Computed values

According to r²SCAN shifted to the HSE06 gap, CsHgRhF6 (cesium mercury rhodium fluoride) (P312) has an energy at which direct absorption first reaches 1 per micrometre of 3.68 eV, a calculated excess of the optical onset over the energy gap of 0.11 eV, an energy at which direct absorption first reaches 10 per micrometre of 3.94 eV, a 589 nm absorption coefficient due to k-conserving transitions of 0.00 per μm and an ideal solar cell efficiency for a 0.5 μm thick absorber with direct absorption only of 0.6 %.
At the r²SCAN+rVV10 shifted to the HSE06 gap level, CaPb3Br8 (calcium lead bromide) (R-3m) shows an energy at which direct absorption first reaches 1 per micrometre of 3.79 eV, a calculated excess of the optical onset over the energy gap of 0.36 eV, an energy at which direct absorption first reaches 10 per micrometre of 4.48 eV, a 589 nm absorption coefficient due to k-conserving transitions of 0.00 per μm and an ideal solar cell efficiency for a 0.5 μm thick absorber with direct absorption only of 0.7 %.
At the r²SCAN shifted to the HSE06 gap level, 9R-zinc sulphide shows an energy at which direct absorption first reaches 1 per micrometre of 3.46 eV, a calculated excess of the optical onset over the energy gap of 0.04 eV, an energy at which direct absorption first reaches 10 per micrometre of 4.71 eV, a 589 nm absorption coefficient due to k-conserving transitions of 0.00 per μm and an ideal solar cell efficiency for a 0.5 μm thick absorber with direct absorption only of 1.4 %.
At the r²SCAN+rVV10 shifted to the HSE06 gap level, Na3AlBr6 (sodium aluminum bromide) (Cmc21) shows an energy at which direct absorption first reaches 1 per micrometre of 4.85 eV, a calculated excess of the optical onset over the energy gap of 0.50 eV, an energy at which direct absorption first reaches 10 per micrometre of 6.22 eV, a 589 nm absorption coefficient due to k-conserving transitions of 0.00 per μm and an ideal solar cell efficiency for a 0.5 μm thick absorber with direct absorption only of 0.0 %.
According to r²SCAN shifted to the HSE06 gap, Na3Tb2DyS6 (C2/m) (remark: 4f levels left out) has an energy at which direct absorption first reaches 1 per micrometre of 3.97 eV, a calculated excess of the optical onset over the energy gap of 0.79 eV, an energy at which direct absorption first reaches 10 per micrometre of 4.03 eV, a 589 nm absorption coefficient due to k-conserving transitions of 0.00 per μm and an ideal solar cell efficiency for a 0.5 μm thick absorber with direct absorption only of 0.0 %.
According to r²SCAN shifted to the HSE06 gap, Rb2GeSi3O9 (P63/m) has an energy at which direct absorption first reaches 1 per micrometre of 7.45 eV, a calculated excess of the optical onset over the energy gap of 1.19 eV, an energy at which direct absorption first reaches 10 per micrometre of 7.98 eV, a 589 nm absorption coefficient due to k-conserving transitions of 0.00 per μm and an ideal solar cell efficiency for a 0.5 μm thick absorber with direct absorption only of 0.0 %.
At the r²SCAN shifted to the HSE06 gap level, SiO2 (Pna21) shows an energy at which direct absorption first reaches 1 per micrometre of 9.16 eV, a calculated excess of the optical onset over the energy gap of 1.54 eV, an energy at which direct absorption first reaches 10 per micrometre of 9.56 eV, a 589 nm absorption coefficient due to k-conserving transitions of 0.00 per μm and an ideal solar cell efficiency for a 0.5 μm thick absorber with direct absorption only of 0.0 %.
According to r²SCAN+U shifted to the HSE06 gap, Na2Ce(CO3)(PO4) (P21/m) has an energy at which direct absorption first reaches 1 per micrometre of 5.98 eV, a calculated excess of the optical onset over the energy gap of 1.44 eV, an energy at which direct absorption first reaches 10 per micrometre of 8.34 eV, a 589 nm absorption coefficient due to k-conserving transitions of 0.00 per μm and an ideal solar cell efficiency for a 0.5 μm thick absorber with direct absorption only of 0.0 %.